Simulation summary

Crystal	Symmetry	System	Method	Remark	Result
DMAC (AlMe2Cl) on bare GaN(10-10)	-	associative (non-dissociative) adsorption at 1.01 nm⁻²	rev-vdW-DF2//r2SCAN+rVV10	not checked against measurements; counts from the monomer, though the vapour can be largely dimers; at best metastable, as a reacted form is lower in r2SCAN+rVV10	adsorption energy (negative if bound) -2.62 eV
α-cristobalite SiO2(101) slab with single (Q3) silanols at a coverage of 4.9 nm⁻²	-	O atom (in a molecule with no bond to the surface; bonded to H and C; donating an H bond to O) of intact adsorbed tBuCOOH, coverage 0.61 × 10¹⁴ cm⁻²	PBEsol ΔSCF on r2SCAN+rVV10 geometries	not checked against measurements	core-level O 1s binding-energy shift (relative to O bonded to H and C in gaseous tBuCOOH) -0.51 eV
organosilicate glass (SiCOH) with one methyl group to each Si (modelled as Si22C22O33H66)	-	one He atom, at one cell's bottleneck, centred 1.49 Å from the nearest atom of the undisturbed glass, closest contact He to H 2.26 Å	r2SCAN on r2SCAN+rVV10 geometries	not checked against measurements; the glass is a bond-switching model	barrier to permeation (highest point of the easiest path through the glass, relative to the free gas) 0.23 eV; barrier to diffusion (highest point of the easiest path through the glass, relative to the lowest site) 0.23 eV
interfacial W in the Mo(110)/Ti-TiN(111) coincidence interface (Ti-terminated TiN)	-	interfacial solute density of one atom per 0.98 nm², 14:13 surface cells in coincidence at 0.8°, TiN side strained by 0.2% and -2.7%	DFT-r2SCAN	not checked against measurements; an idealized interface, with no sites tried inside the TiN	segregation energy from a substitutional site in bulk Mo (negative if bound) (most stable site) 0.00 eV
CH3CH2CH2CH2(ads) → CH3CH2CH2CH(ads) + H(ads) on NiAl(110) with mixed Al/Ni termination	-	-	r2SCAN+rVV10//rev-vdW-DF2	not checked against measurements	reaction energy (each species adsorbed separately) 0.18 eV
Mo	Im-3m	He migration by the interstitial mechanism	r2SCAN + harmonic transition-state theory	not checked against measurements; rough, as the barrier is comparable to kT; most of the impurity would be trapped at vacancies, so a measured diffusivity would be lower	log10 of the diffusivity in m²/s (100 °C) -8.2; log10 of the diffusivity in m²/s (400 °C) -7.8; log10 of the diffusivity in m²/s (800 °C) -7.5; activation energy of diffusion (Arrhenius slope at 400 °C) 0.08 eV; log10 of the diffusion prefactor D0 in m²/s (400 °C) -7.2
nonpolar orthorhombic Pbcn polymorph of Hf0.5Zr0.5O2 at an Ti cation fraction of 12.5%	-	fully relaxed Hf14Zr14Ti4O64 supercell, one special quasi-random structure	HSE06 on r2SCAN+rVV10 geometries	not checked against measurements	highest filled level relative to the polar Pca21 phase's (aligned at the anions) -0.37 eV; lowest empty level relative to the polar Pca21 phase's (aligned at the anions) 0.11 eV
cyclo[C(CH)CHCHCHCH] adsorbed on Rh(211)	-	-	RPBE//rev-vdW-DF2	the same calculation in rev-vdW-DF2 missed its lab check	formation energy (against CH4(g) and H2(g)) 7.29 eV
amorphous In-Ga-Zn oxide (In:Ga:Zn = 3:1:2)	-	Zn atom (bonded to 5 O; to 4 O without the defect; 2.40 Å from the defect) at interstitial H (charge +1; as a hydroxyl; nearest metals Zn at 2.4 Å, In at 2.5 Å, In at 2.7 Å, Ga at 3.0 Å and In at 3.0 Å)	DFT-r2SCAN	such values missed their lab check; a learned potential made the glass; the sign means little, as η is near 1	quadrupole coupling C_Q of ⁶⁷Zn -15.6 MHz; field-gradient asymmetry η 0.94
the reaction SiBr3N(CH3)2* → SiBr2N(CH3)2* + Br* on Si-terminated TaSi2(10-12)	-	-	RPBE//rev-vdW-DF2	-	energy of the transition state relative to the gas-phase reactant 1.14 eV
interstitial hydrogen near the interface between amorphous HfO2 and the underlying amorphous In3GaZn2O8	-	1.7 Å from interface 1 in a-HfO2, bonded to 1 O for q = +1 and to 1 In + 1 Zn for q = -1	DFT-HSE06	one site in one model; one charge is only metastable; its depth differs with its charge; this method missed its lab check; includes rebonding	mass-weighted displacement ΔQ between the charge states (+1/-1) 15.2 amu^½ Å
amorphous InGaZnO4	-	Ga atom (bonded to 4 O; 3.87 Å from the defect) at an O vacancy (charge 0; the missing O was bonded to 1 In and 3 Zn; nearest metals In at 1.5 Å, Zn at 2.0 Å, Zn at 2.1 Å, Zn at 2.2 Å and Ga at 3.9 Å)	DFT-r2SCAN	not checked against measurements; a learned potential made the glass; with the core hole its sign may differ	initial-state Ga 1s binding-energy shift (relative to its element's mean in the defect-free film) 0.41 eV; initial-state Ga 1s binding-energy shift (relative to the same atom without the defect) 0.28 eV